Simulation summary

Task: estimate the r2SCAN+SOC result for TaTiCo in Ima2.
Answer: electronic density of states near the Fermi level (within about 0.4 eV) 1.111 states/eV per atom and energy of mixing ΔE_mix (reference states: Ta₂Co and Ti₂Co, both in space group I4/mcm) 21.93 meV atom⁻¹

Q: What does r2SCAN+D3(BJ) give for Mg₂AuGaSe₄ in I4̄2m?
A: The average electronic part of the relative permittivity is 6.483 and the orientationally averaged refractive index in the long-wavelength limit is 2.546.